| crystal | symmetry | case | functional | remark | result |
|---|---|---|---|---|---|
| amorphous In2O3 | - | O atom (bonded to 4 In; 3.89 Å from the defect) at an O vacancy holding two H (charge +2; as one H on metal and a hydroxyl; the missing O was bonded to 4 In; nearest metals In at 2.1 Å, In at 2.5 Å, In at 2.8 Å, In at 2.9 Å and In at 3.5 Å) | HSE06 on r²SCAN geometries | such values missed their lab check; a learned potential made the glass | ¹⁷O quadrupolar coupling constant C_Q 3.67 MHz |
| SiI* + H* → HI* + Si* on an Si-terminated Mo5Si3(110) slab | - | - | r²SCAN+rVV10//rev-vdW-DF2 | not checked against measurements | reaction energy relative to isolated adsorbed species, without coadsorbate interactions 1.69 eV |
| (-211) twin plane in monoclinic ZrO2 | - | - | r²SCAN | not checked against measurements | Griffith work of fracture of the perfect crystal on the boundary planes 2.89 J/m^2 |
| In-Zn-O in the amorphous phase (In:Zn at. ratio 5:1) | - | O atom (bonded to 3 In and 1 Zn; 2.57 Å from the defect) at interstitial H (charge -1; as H on metal; nearest metals In at 1.9 Å, In at 1.9 Å, In at 2.1 Å, In at 3.0 Å and In at 3.2 Å) | r²SCAN | such values missed their lab check; a learned potential made the glass; usually not the lowest form at this charge | ¹⁷O quadrupolar coupling constant C_Q -1.74 MHz; quadrupole asymmetry parameter η 0.89 |
| single gas-phase pair of neutral Mg and Co atoms | - | lowest electronic state found | scalar-relativistic r²SCAN | - | E_HOMO at R = 0.45 Å -4.76 eV; E_HOMO at R = 0.5 Å -4.35 eV; E_HOMO at R = 0.6 Å -3.88 eV; E_HOMO at R = 0.7 Å -3.62 eV; E_HOMO at R = 0.8 Å -3.28 eV; E_HOMO at R = 0.9 Å -3.08 eV |
| the gas-phase reaction ZnH(OtBu) → ZnH + OtBu | - | - | ωB97M-V//PBE0-D3(BJ) | not checked against measurements; unsure, as CCSD(T) disagrees | bond strength as the dissociation enthalpy at T = 298 K 371.3 kJ mol⁻¹; Gibbs free energy of reaction at 298 K and 1 bar 326 kJ mol⁻¹; Gibbs free energy of reaction at 500 K and 1 bar 294 kJ mol⁻¹; Gibbs free energy of reaction at 700 K and 1 bar 261 kJ mol⁻¹ |
| p(2×2) asymmetric-dimer reconstruction of clean Si(100) | - | Cl atom (bonded to Si of the surface) of reacted SiMe2Cl2 (split into C2H6ClSi (on Si) and Cl (on Si)), coverage 0.85 per nm² | PBEsol ΔSCF on r²SCAN+rVV10 geometries | its lab check passed, but had no case like this; other products may be lower | Cl 2p3/2 BE (vs. E_vac of the adsorbate-free surface, one-point calibration to experiment) 204.05 eV |
| overall ALD reaction RhF6(g) + 3 CH3CH(CH3)OH(g) → Rh(s) + 3 CH3C(CH3)O(g) + 6 HF(g) | - | - | ωB97M-V with measured sublimation enthalpies | this method missed its lab check | enthalpy change of the reaction at 298 K -8.70 eV |
| a-InGaZnO4 (cooling rate 270 K/ps) | - | O atom (neighbours Ga at 1.89 Å (which has 4 O), Ga at 1.92 Å (4 O), In at 2.37 Å (6 O), In at 2.38 Å (4 O); 2.63 Å from the defect) at an O vacancy (charge +1; the missing O was bonded to 2 In and 1 Ga; nearest metals In at 2.0 Å, In at 2.1 Å, Ga at 2.3 Å, Ga at 3.5 Å and In at 3.8 Å) | LAK on r²SCAN geometries | not checked against measurements; a learned potential made the glass; this form is never the stable one in HSE06 | A_iso(¹⁷O) -68.7 MHz; smallest-magnitude principal component of the oxygen-17 hyperfine interaction -58.9 MHz; principal value of A(¹⁷O) with the second-largest magnitude -59.2 MHz; ¹⁷O HFC tensor principal value of greatest magnitude -87.9 MHz |
| polar orthorhombic (Pca21) Hf0.5Zr0.5O2 with Ga on 6.25% of the cation sites and Ta on 6.25% of the cation sites | - | stress-free, one quasi-random Hf14Zr14Ga2Ta2O64 cell, uniform polarization reversal with oxygen crossing the cation planes, through Pbcm | r²SCAN | not checked against measurements | barrier height for polarization switching 155.0 meV per formula unit; energy of the switched state referenced to the as-built state, dopants staying on the same sites 3.1 meV per formula unit; half the switched polarization along c 74.7 μC/cm2 |
| pristine CuO(111) surface | - | ligand transfer O* + NbF5 → O-NbF4* + F*, which hands F to a top Cu atom (originally bonded to 3 O), 1.39 nm² cell | r²SCAN+rVV10 | not checked against measurements; r2SCAN+rVV10 distorts this crystal's cell | adsorption energy before reaction (negative if bound) -2.41 eV; reaction energy ΔEr from the isolated reactants to the product -2.17 eV |
| monoclinic HfO2 | P21/c, no. 14 | pair made of a lanthanum dopant on a hafnium site and a vacant oxygen site, charge 0, spin 1/2, on the O site with 3 Hf at a mean 2.08 Å, about C1 symmetry, nucleus: O with 4 Hf at 2.12 to 2.29 Å, 2.12 Å from the atom with the most spin | r²SCAN on HSE06 geometries | in a test radical the isotropic part was over 25% off the all-electron value | ¹⁷O isotropic hyperfine coupling constant -20.0 MHz; ¹⁷O dipolar hyperfine coupling T (A∥ = a_iso + 2T) -2.09 MHz |
| Ta_1 on Ir(111) | - | - | transition-state theory on PBEsol with r²SCAN+rVV10's prefactor | the same calculation in r2SCAN+rVV10 missed its lab check on barriers | k_hop per path along the easiest direction (T = 25 °C) 320 s⁻¹; k_hop per path along the easiest direction (T = 100 °C) 31000 s⁻¹; k_hop per path along the easiest direction (T = 250 °C) 5.8e+06 s⁻¹; k_hop per path along the easiest direction (T = 400 °C) 1e+08 s⁻¹ |
| otherwise hydrogen-covered Si0.5Ge0.5(001)-(2×1) surface, epitaxially strained to the Si lattice parameter (−2.0%) | - | reaction SiHCl3(g) → SiHCl2* + Cl* (dissociative adsorption; SiHCl2 goes to the Ge atom and Cl to the Si atom) at the two atoms of one dimer (bare Si and bare Ge), 2.36 nm² cell | r²SCAN+rVV10 | one random arrangement of the alloy | interatomic distance of the newly created Si-Ge bond in the reaction product 2.37 Å; interatomic distance of the newly created Cl-Si bond in the reaction product 2.08 Å |
| m-phase HfO2 (P21/c), W dopant at 6.25% of cation sites, compensating cation vacancies at 3.12% of cation sites | - | stress-free, one quasi-random Hf29W2O64 cell | r²SCAN+rVV10 | - | Bader charge of W (average) 3.12 e; Bader charge of Hf (average) 2.72 e; Bader charge of O (average) -1.33 e |
| amorphous indium gallium zinc oxide with an atomic ratio of In:Ga:Zn = 1:1:2 | - | Ga atom (bonded to 4 O; 2.91 Å from the defect) at an O vacancy holding two H (charge 0; as two H on metals; the missing O was bonded to 3 In and 1 Zn; nearest metals In at 2.1 Å, Zn at 2.3 Å, In at 2.5 Å, In at 2.6 Å and Zn at 3.4 Å) | r²SCAN | such values missed their lab check; a learned potential made the glass; includes a lasting rearrangement of the glass | ⁷¹Ga quadrupole coupling C_Q (eQV_zz/h) 15.0 MHz; quadrupole asymmetry parameter η 0.20 |
| bilayer of a-HfO2 on top of a-Al2O3 | - | Hf atom (bonded to 5 O at 2.03 to 2.31 Å; 2.1 Å from the defect's centre; 2.8 Å into the amorphous HfO2 from the interface) at an O vacancy (charge -1; spin moment 1 μB; 1.7 Å into the amorphous HfO2 from the interface) in a stack | PBEsol ΔSCF on HSE06 geometries | atoms' shifts narrowly missed their lab check; one small model of the interface; includes a wider rearrangement of the stack; the frozen core made Hf's shifts 21% too large in test molecules | initial-state Hf 4f CLS vs. the mean line of the defect-free a-HfO2 interior -0.30 eV; ΔBE(Hf 4f), final-state component, w.r.t. avg. BE inside defect-free a-HfO2 -0.63 eV |
| Mo | Im-3m | F-O pair (F off-centre on a vacant Mo site and interstitial O), 108-site supercell, 2.87 Å apart, sharing no host neighbours, F beside 5 Mo, O beside 4 Mo | r²SCAN | not checked against measurements; may include binding to the vacancy beside F; the interaction reaches far, so further shells and periodic images may matter | Eb (positive if bound) 1.301 eV |
| NiAs-type PtBi | - | (10-11) top surface, current in that plane and perpendicular to [-12-10], single crystal with fully diffuse surfaces | r²SCAN + a Boltzmann size-effect model | not checked against measurements; its bulk resistivity comes from a calculation that missed its lab check | ρ_film (5 nm, 295 K) 23.7 micro-ohm cm; ρ_film (10 nm, 295 K) 18.1 micro-ohm cm; ρ_film (20 nm, 295 K) 15.4 micro-ohm cm |
| first intermediate in the aqueous cleavage of the Si-Ge bond of Si(OH)3-GeH3 (a cluster model of SiGe) by F⁻ | - | 3 further explicit waters, etchant at 1 mol/L, associative path; at this point: adduct | B3LYP-D4/C-PCM | - | Si–Ge(leaving group) distance 2.404 Å; Si–F bond distance (new bond) 1.778 Å; ∠(new ligand–central atom–leaving group) 86 deg |
| thermal Ru ALD recipe on Ru(0001) with Ru(trimethylenemethane)(p-cymene) dosed first and H2 second | - | doses: 10 Pa for 2 s then 100 Pa for 10 s, with 5 s purges, cymene: p-cymene, tmm: trimethylenemethane | a mean-field microkinetic model on r²SCAN+rVV10//rev-vdW-DF2 (worse than guessing on published processes) | this model missed its lab check; the model has no sink for the precursor's carbon, so any that stays limits growth | lower limit of the ALD temperature window (scanned from 50 to 400 °C) 400 °C |
| the reaction Al(CH3CH(CH2)CH3)2(Cp)* → Al(CH3CH(CH2)CH3)2* + (Cp)* on Al-terminated γ-TiAl(110) | - | - | RPBE//rev-vdW-DF2 | no saddle was found on the path; the reactant is unbound in this method, so this means little; the top lies below the separated reactants or products | peak energy of the proposed reaction pathway with respect to the adsorbed reactant -0.03 eV |
| elementary step Al(N(CH3)2)3* + CoCl2* → Al(N(CH3)2)3Cl* + CoCl* on CoAl(110) with mixed Al/Co termination | - | - | optB88-vdW//rev-vdW-DF2 | this method puts whole depositions too far uphill; the program warned about an electronic state | reaction energy relative to isolated adsorbed species, without coadsorbate interactions 0.02 eV |
| pristine TiN(100) | - | reaction [C5H7O2]* + TiCl4 → Cl* + [C5H7O2]TiCl3* at a full inhibitor layer of acetylacetone (enol) (bound by Hacac → C5H7O2* + ½ H2; 3.4 per nm²), less one molecule per cell,, 1.78 nm² cell | rev-vdW-DF2//r²SCAN+rVV10 | not checked against measurements; from a constrained structure, not a true saddle; the adsorbed precursor is ionized, so this holds only at about one per cell | transition-state energy relative to the adsorbed state 0.37 eV |